First-principles data

DFT (r2SCAN) gives Re-doped In₂O₃ (Ia-3, 9.5×10²⁰ cm⁻³, 3.12% of In sites substituted) (neutral dopants periodically arranged on sites of symmetry -3 with 6-fold oxygen coordination, undoped lattice constants from r2SCAN, SOC omitted) (remark: not checked against measurements) a band velocity relative to the undoped band's (corrected for the array's band folding, at the Fermi surface) of 0.96, a spectral weight kept by the unfolded band (at the Fermi surface) of 96 %, a share of the band on Re (at the Fermi surface) of 2.4 % and a share of the band on the replaced atom before doping (at the Fermi surface) of 1.8 %. DFT (r2SCAN) predicts that MgZnO₂ (Pmc21) with 6.25% of the Zn sites occupied by Ga (1.3×10²¹ cm⁻³) (ordered alloy supercell, periodic charge-neutral doping, pristine r2SCAN lattice constants, SOC not included) (remark: not checked against measurements) has a band velocity relative to the undoped band's (corrected for the array's band folding, at the Fermi surface) of 1, a spectral weight kept by the unfolded band (at the Fermi surface) of 98 %, a share of the band on Ga (at the Fermi surface) of 3.8 % and a share of the band on the replaced atom before doping (at the Fermi surface) of 1.9 %.